We ran r2SCAN+rVV10 on the reaction O-H* + Ru(EtCp)2 → O-Ru(EtCp)* + EtCpH (Ru(EtCp)2 = bis(ethylcyclopentadienyl)ruthenium) on hydroxylated monoclinic HfO₂(1̄11) surface with 2.3 terminal and 2.3 bridging OH groups per nm² (1.31 nm² supercell) and found that its newly formed Ru-O bond length in the product is 1.86 angstrom.